DFT results

Y5CuZn4 in P4/mmm by DFT (r2SCAN) -> Drude plasma frequency 3.78 eV, vF,rms 3.74 ×10⁵ m/s, product of electrical resistivity ρ and carrier mean free path λ 13.9 ×10⁻¹⁶ Ω m², lowest plasma frequency ωp 3.41 eV, largest principal plasma frequency 3.96 eV, figure of merit ρλ along the optimal transport axis 12.9 ×10⁻¹⁶ Ω m²
Zr2CrAl3 in P63/mmc by DFT (r2SCAN) -> Drude plasma frequency 2.73 eV, vF,rms 3.31 ×10⁵ m/s, product of electrical resistivity ρ and carrier mean free path λ 23.9 ×10⁻¹⁶ Ω m², lowest plasma frequency ωp 2.36 eV, largest principal plasma frequency 3.35 eV, figure of merit ρλ along the optimal transport axis 16.8 ×10⁻¹⁶ Ω m²
V6ReOs in P4/mmm by DFT (r2SCAN) -> Drude plasma frequency 6.25 eV, vF,rms 5.77 ×10⁵ m/s, product of electrical resistivity ρ and carrier mean free path λ 7.84 ×10⁻¹⁶ Ω m², lowest plasma frequency ωp 6.16 eV, largest principal plasma frequency 6.44 eV, figure of merit ρλ along the optimal transport axis 7.61 ×10⁻¹⁶ Ω m²
Ni4Si in I4/m by DFT (r2SCAN) -> Drude plasma frequency 4.49 eV, vF,rms 3.06 ×10⁵ m/s, product of electrical resistivity ρ and carrier mean free path λ 8.15 ×10⁻¹⁶ Ω m², lowest plasma frequency ωp 4.14 eV, largest principal plasma frequency 4.65 eV, figure of merit ρλ along the optimal transport axis 7.85 ×10⁻¹⁶ Ω m²
Ba3In2OsO9 in Immm by DFT (r2SCAN) -> Drude plasma frequency 0.67 eV, vF,rms 0.87 ×10⁵ m/s, product of electrical resistivity ρ and carrier mean free path λ 103 ×10⁻¹⁶ Ω m², lowest plasma frequency ωp 0.28 eV, largest principal plasma frequency 0.81 eV, figure of merit ρλ along the optimal transport axis 70.1 ×10⁻¹⁶ Ω m²
Th2CmO6 in P-3m1 by DFT (r2SCAN) -> Drude plasma frequency 1.21 eV, vF,rms 2.04 ×10⁵ m/s, product of electrical resistivity ρ and carrier mean free path λ 73.3 ×10⁻¹⁶ Ω m², lowest plasma frequency ωp 0.15 eV, largest principal plasma frequency 1.48 eV, figure of merit ρλ along the optimal transport axis 49.2 ×10⁻¹⁶ Ω m²
MgMnInS4 in Imma by DFT (r2SCAN) -> Drude plasma frequency 1.51 eV, vF,rms 3.47 ×10⁵ m/s, product of electrical resistivity ρ and carrier mean free path λ 77.3 ×10⁻¹⁶ Ω m², lowest plasma frequency ωp 1.27 eV, largest principal plasma frequency 1.79 eV, figure of merit ρλ along the optimal transport axis 59.9 ×10⁻¹⁶ Ω m²
HfAgAuZn in F-43m by DFT (r2SCAN) -> Drude plasma frequency 4.59 eV, vF,rms 5.90 ×10⁵ m/s, product of electrical resistivity ρ and carrier mean free path λ 14.7 ×10⁻¹⁶ Ω m²